{"compound": "substitutional Ga on the Ti site in amorphous Ru50Ti50", "system": "mean over sites", "method": "r²SCAN", "remark": "not checked against measurements; a learned potential made the glass; only 1 site gave a value", "substitution energy relative to bulk Ga and bulk Ti [eV]": 0.05}
{"compound": "AlAs (F-43m) with Te on 6.25% of the As sites (1.4×10²¹ cm⁻³)", "system": "periodic array of neutral dopants, at the undoped r2SCAN lattice, no spin-orbit coupling", "method": "LAK on r2SCAN geometries", "remark": "the same calculation in HSE06 missed its lab check", "calculated Eg(doped) − Eg(undoped), taken between host-like band edges [eV]": 0.006}
{"compound": "anatase TiO2 with 1 P for Ti and 1 N for O in 16 formula units", "system": "lowest arrangement found, stress-free, space group P1, the ideal anatase cell's axes a ≤ b", "method": "LDA", "remark": "the same calculation in r2SCAN+rVV10 missed its lab check; the cell is polar, so this may be a frozen ferroelectric's response", "ω_soft (E ∥ a) [cm-1]": 263, "ω_soft (E ∥ b) [cm-1]": 237, "c-axis soft-mode frequency [cm-1]": 334, "soft-mode fraction of the ionic dielectric constant along a": 0.12, "soft-mode fraction of the ionic dielectric tensor component ε_ion,bb": 0.14, "fractional soft-mode contribution to ε_ion along c": 0.10}
{"compound": "the reaction AlH(CH3)2* → Al(CH3)2* + H* on Al/Ir-terminated IrAl(110) precovered with 7.8 CH3 per nm²", "system": "1.02 nm² cell", "method": "r2SCAN+rVV10//rev-vdW-DF2", "remark": "this method puts whole depositions too far uphill; an adsorbed state may be short-lived", "ΔrE for separately adsorbed species [eV]": -0.96}
{"compound": "amorphous HfO2 with 2 Br substituted for each O at 0.8 per nm², from the bare surface", "system": "recoil ejection of HfBr from the surface, kick along the outward normal to the group HfBr as a whole with ligands that it shared with its neighbours, which has 5 Hf-O and 1 Br-Hf bonds to the surface and whose Hf lies 1.65 Å below the highest atom, 1.19 nm² cell at 0 K, one trajectory after a recoil of 20.77 eV", "method": "r2SCAN molecular dynamics", "remark": "a learned potential made the glass", "PE gain (t = 119.21 fs) [eV]": 10.97, "PE gain (t = 145.34 fs) [eV]": 12.79, "PE gain (t = 172.34 fs) [eV]": 13.05, "PE gain (t = 205.34 fs) [eV]": 13.94, "PE gain (t = 249.28 fs) [eV]": 14.65, "PE gain (t = 291.28 fs) [eV]": 14.91}
{"compound": "amorphous HfO2/amorphous In2O3 heterostructure", "system": "O vacancy (charge +2; 2.6 Å into the amorphous In2O3 from the interface; nearest its centre are O at 2.0 Å, In at 2.1 Å and O at 2.3 Å) in a stack", "method": "PBEsol on HSE06 geometries", "remark": "atoms' shifts narrowly missed their lab check; one small model of the interface; includes a wider rearrangement of the stack", "initial-state O 1s BE with the defect minus that without it, for one atom 3.7 Å from the defect center [eV]": 0.26, "initial-state In 3d BE with the defect minus that without it, for one atom 3.7 Å from the defect center [eV]": 0.28, "defect-induced initial-state O 1s binding-energy shift for one atom 3.8 Å from the defect center (lower-valued of 2 site types at that distance) [eV]": 0.51, "defect-induced initial-state O 1s binding-energy shift for one atom 3.8 Å from the defect center (higher-valued of 2 site types at that distance) [eV]": 0.97}
{"compound": "Ru(acac)3 adsorbed on Ru(0001) precovered with 15.7 Zn per nm²", "system": "1.59 nm² cell, acac: acetylacetonate", "method": "RPBE//rev-vdW-DF2", "remark": "the same calculation in rev-vdW-DF2 missed its lab check on clean surfaces", "chemisorption or physisorption energy (negative if bound) [eV]": 0.29}
{"compound": "excess sulfur atom in a-TaN", "system": "mean over cells, without zero-point energy", "method": "PBEsol on rescaled r2SCAN geometries", "remark": "not checked against measurements; the glass itself settled at a site, which makes this unsure; the glass itself settled at a saddle, which makes this unsure; a most stable site has a host atom moved to another place, and a lower one may have been missed; one hop may have a higher saddle; leaves out a cell with no converged saddle; for H in metallic glasses such barriers are mostly above the measured ones; a learned potential made the glass", "diffusion activation energy [eV]": 4.48}
{"compound": "AlCl2(H2O)-SbH2 + H2O2 reaction in water (Al–Sb bond oxidation, cluster model of AlSb)", "system": "3 further explicit waters, etchant at 1 mol/L, multistep oxidation", "method": "r2SCAN-D4/SMD//B3LYP-D4", "remark": "this method missed its lab check; the change with temperature is unreliable; the metal has fewer neighbors than in many solids, so may react far more easily than its film; the metal may hold too few waters; ωB97M-V's barriers on metals are below measured ones", "common logarithm of the transition-state theory (TST) rate per bond per second in 1 molar etchant at 80 °C": 9.4}
{"compound": "thermal ALD of CoSi2 on Co/Si-terminated CoSi2(110) using the pulse sequence Co(acac)2/SiH4/H2", "system": "doses: 10 Pa for 2 s then 100 Pa for 10 s then 100 Pa for 10 s, with 5 s purges, acac: acetylacetonate", "method": "a mean-field microkinetic model on RPBE//rev-vdW-DF2 (worse than guessing on published processes)", "remark": "this model missed its lab check; the model has no sink for the precursor's carbon, so any that stays limits growth; saturation is unsure, as dense layers rebuild the surface; no growth of CoSi2; that may be false, as this functional puts deposition too far uphill", "net Co GPC at 200 °C [atoms/nm²]": 0.00, "net Si GPC at 200 °C [atoms/nm²]": 0.00, "net Co GPC at 300 °C [atoms/nm²]": 0.00, "net Si GPC at 300 °C [atoms/nm²]": 0.00, "net Co GPC at 400 °C [atoms/nm²]": 0.00, "net Si GPC at 400 °C [atoms/nm²]": 0.00}
{"compound": "amorphous In-Ga-Zn oxide (In:Ga:Zn = 4:1:1)", "system": "In atom (bonded to 6 O at 2.06 to 2.36 Å), defect-free, quenched sample 6", "method": "r2SCAN with semicore states", "remark": "such values missed their lab check, which had only other elements; a learned potential made the glass", "C_Q (e²qQ/h) of ¹¹⁵In [MHz]": 101}
{"compound": "O vacancy near the interface of orthorhombic HfO2(100) on amorphous SiO2", "system": "0.7 Å into the orthorhombic HfO2 from interface 1, at a site bonded to 2 Hf", "method": "TASK", "remark": "one site in one model; the same calculation in HSE06 missed its lab check", "ε(+1/0) − E_VBM (orthorhombic HfO2) [eV]": 4.51}
{"compound": "single Ta adatom at a close-packed step on vicinal Nb(110)", "method": "GGA-PBEsol", "energy at the lower step edge relative to the terrace [eV]": -1.449}
{"compound": "one C atom on free-standing single-layer 1H-WSe2 with an opposite-face Se divacancy of minimal separation", "method": "r2SCAN+rVV10", "remark": "barely checked against measurements", "adsorption energy E_ads at the most favourable site (referenced to the free atom, positive means bound) [eV]": 8.23}
{"compound": "α-cristobalite SiO2(101) with 4.9 single silanols per nm²", "system": "band of the O-H stretch of weakly hydrogen-bonded OH bonded to Si (the lower in wavenumber of 2 such; 3 modes per cell) at the reacting site before the step O-SiMe3* + WF6 → O-WF5* + SiMe3F (earlier: SiMe3(NMe2) binds at O-H and loses NMe2 as HNMe2), 1.6 nm² cell", "method": "GGA-PBEsol", "avg. bond length (stretching bonds) [Å]": 0.984}
{"compound": "SiHI2 adsorbed on Si-terminated MnP-type RhSi(011) (axes b < a < c) precovered with 4.4 CH2CHCH2 per nm²", "system": "1.58 nm² cell", "method": "rev-vdW-DF2", "remark": "the layer rearranges into a higher form than its reference, and a lower one may exist", "shortest adsorbate-to-substrate Si–Rh bond distance [Å]": 2.30, "shortest adsorbate-to-substrate H–Rh bond distance [Å]": 1.75, "shortest adsorbate-to-substrate I–Rh bond distance [Å]": 2.76, "longest I–Si bond in the adsorbed species [Å]": 2.68, "d(Si–H) in the adsorbate [Å]": 1.66}
{"compound": "acid hydrolysis of the Si–O bond in the low-k organosilicate cluster model Si(CH3)(OH)2-OH by aqueous H3O⁺", "system": "3 further explicit waters, etchant at 1 mol/L, associative path", "method": "DLPNO-CCSD(T)/CBS//B3LYP-D4 plus ωB97M-V/SMD solvation", "remark": "this method missed its lab check; probably too high, as the hydronium must stay beside the bond", "Gibbs energy of activation at 25 °C taken as the largest increase from the reactants or any preceding minimum [kJ/mol]": 81.3, "common logarithm of the transition-state theory (TST) rate per bond per second in 1 molar etchant at 25 °C": -1.4}
{"compound": "Mo at the Σ27 (115)[1-10] symmetric tilt grain boundary in fcc Cu", "system": "substituting for Cu, 1.0 solute atoms per nm²", "method": "r2SCAN + Landauer transport", "remark": "this method missed its lab check on pure metals' clean boundaries; may depend on the cell's size; what a magnetic solute adds depends strongly on the functional; the functionals differ on the solute's moment; may not be converged; the boundary changed form in its last relaxation", "spin-up RA product [fΩ m²]": 0.737, "spin-down channel area-specific resistance [fΩ m²]": 0.724}
{"compound": "bare Si0.5Ge0.5(100), with buckled dimers (p(2×2))", "system": "C atom (bonded to 2 C and N) of intact adsorbed aniline, coverage 0.82 per nm²", "method": "HSE06 ΔSCF on r2SCAN+rVV10 geometries", "remark": "one random arrangement of the alloy; less sure, as electrons probably drifted into a level that the hole pulls down", "binding energy Eb of the carbon 1s level with respect to the vacuum level of the surface without adsorbates (calibrated to one measured line) [eV]": 291.39}
{"compound": "Sc(acac)3 adsorbed on Al/Sc-terminated Al3Sc(111) precovered with 4.9 CH3 per nm²", "system": "2.03 nm² cell, acac: acetylacetonate", "method": "rev-vdW-DF2", "remark": "this method missed its lab check on clean surfaces; it binds differently on the clean surface", "E_ads − E_ads(clean surface), positive if weaker [eV]": 1.46}
{"compound": "regular O atom near the interface of amorphous Al2O3 on SnO(001)", "system": "3.8 Å into the amorphous Al2O3 from interface 2, total charge +1, reaction: O-H → H on another O, sought towards the channel's middle", "method": "HSE06+D3(BJ) + transition-state theory with a kT/h prefactor", "remark": "one path at one site in one model; an end point may not be fully relaxed; not checked against measurements", "log10 of the zero-point-energy-corrected forward reaction frequency in Hz (s⁻¹) at 125 °C": 2.7, "log10 of the zero-point-energy-corrected forward reaction frequency in Hz (s⁻¹) at 400 °C": 7.1}
{"compound": "monolayer of SnS-type Si2STe whose upper sublayer holds Si and S and whose lower sublayer holds Si and Te", "system": "in a form that is relaxed from a start with the two planes slid opposite ways, and the metals close together between the chalcogens, on the polar form's lattice", "method": "GGA-PBEsol", "remark": "not checked against measurements; the gap closes away from the polar form, so it's sensitive to the k-mesh; the gap closes, so it's sensitive to the k-mesh", "total energy with respect to the polar structure [meV per 4-atom cell]": -786.46}
{"compound": "a Si vacancy near the interface of SiO2 on relaxed Si0.25Ge0.75(001)", "system": "8.0 Å into the Si0.25Ge0.75 from interface 1, at a site bonded to 3 Ge + 1 Si", "method": "HISS", "remark": "one site in one model; includes a wider rearrangement of the stack; the carrier is trapped on other atoms nearby; not converged with the cell's size; the same calculation in HSE06 missed its lab check", "effective correlation energy U_eff at charge state 0 [eV]": 0.28}
{"compound": "gaseous TeMe(NiPr2)", "system": "name: (diisopropylamido)(methyl)tellurium", "method": "binary-encounter-Bethe (BEB) theory on Hartree-Fock orbitals with an ωB97M-V threshold", "remark": "this method missed its lab check", "total electron ionization (EI) cross-section maximum [Å²]": 26.1}